First-principles data

amorphous phase of InGaZnO4 (3 K/ps quench), O atom (neighbours Ga at 1.87 Å (which has 4 O), Ga at 1.88 Å (5 O), Zn at 1.99 Å (4 O); 2.63 Å from the defect) at interstitial H (charge 0; as H on metal; nearest metals Zn at 1.8 Å, Zn at 1.9 Å, Ga at 2.5 Å, Zn at 2.8 Å and Ga at 3.2 Å); LAK on r2SCAN geometries (remark: a learned potential made the glass; the structure isn't a minimum in HSE06; this form is never the stable one in HSE06); s-channel spin population in the atom's projector augmented-wave sphere 0.003 electrons; p component of the local spin magnetization in the PAW sphere 0.059 electrons